Q: What does PBEsol + transition-state theory with r2SCAN vibrations give for Al4Ca [I4/mmm] (0.2 at.% excess Ca) (remark: the same calculation in r2SCAN missed its lab check on diffusion in compounds; a lower path may exist)?
A: The Arrhenius activation energy of the basal-plane mass-transport diffusion coefficient of Ca (not the tracer coefficient) at 300 °C is 1.35 eV, the log10 D of Ca (D in cm²/s, net transport, not tracer) at 100 °C, perpendicular to the c axis is -22.8, the log10 D of Ca (D in cm²/s, net transport, not tracer) at 300 °C, perpendicular to the c axis is -16.3 and the log10 D of Ca (D in cm²/s, net transport, not tracer) at 400 °C, perpendicular to the c axis is -14.5.